DFT results

MgZnO2 (#12), -2% uniaxial strain along [010]; DFT-LDA; strain energy 3.423 meV atom⁻¹; uniaxial stress (tension positive) -6.033 GPa
LiNbO3-type ZnSnO3; GGA-PBEsol; lowest optical phonon frequency at Γ (imaginary shown as negative) 108.8 1/cm
CdHg2SeTe2 (I-4m2); DFT-LDA; C44 19.91 GPa; ν (Hill average) 0.367; polycrystalline longitudinal sound velocity 3.035 km/s; transverse sound velocity vt of the polycrystalline aggregate 1.392 km/s; ΘD (elastic) 147.4 K
Ba2Ag5LaSe5S (#8); SevenNet-0 (machine-learned potential); arithmetic mean of the Voigt and Reuss shear moduli 14.81 GPa; E_Hill 39.61 GPa; ν (Hill average) 0.337; polycrystalline longitudinal sound velocity 3.138 km/s; transverse sound velocity vt of the polycrystalline aggregate 1.555 km/s; ΘD (elastic) 173.8 K
LaGaAl (#38); PET-OMat-S (machine-learned potential); ΘD (elastic) 340.6 K
Ta4WMoCu2 (#38); PET-OMAD-S (machine-learned potential) (remark: without LO-TO splitting); highest optical phonon frequency at Γ 230 1/cm
Na3Sr3AsSb2 (#189), at 4.5 GPa; PET-OMat-S (machine-learned potential); lowest optical phonon frequency at Γ (imaginary shown as negative) 91.80 1/cm
In2Al3Sb5 (#160); GGA-PBEsol; lowest optical phonon frequency at Γ (imaginary shown as negative) 27.15 1/cm
Ge7C (Amm2), +1.6% biaxial strain in the (001) plane; PBEsol+D3(BJ); D(E) averaged from about 0.2 eV below to about 0.2 eV above EF 0.144 states/eV per atom; strain energy 3.825 meV atom⁻¹; mean in-plane normal stress in the tension-positive convention 1.960 GPa
Ni2In-type CaH2 (#194), started as P63/mmc; r²SCAN; volumetric mass density 2.090 g/cm3; ⟨dNN⟩ 2.322 Å; lattice parameter along the a axis 3.806 Å; lattice constant c 5.333 Å; minimum distance from Ca to any other atom 2.197 Å; vs experiment: CaH2 (Pnma): density = 1.9 g/cm³ (298 K)
Ca4Cd4SiGe3 (I4mm); GGA-PBEsol (remark: doubtful); D(E) averaged from about 0.4 eV below to about 0.4 eV above EF 0.259 states/eV per atom
MgHg4S4Se (#160); PET-OMAD-S (machine-learned potential); cell volume per atom 25.4 Å3/atom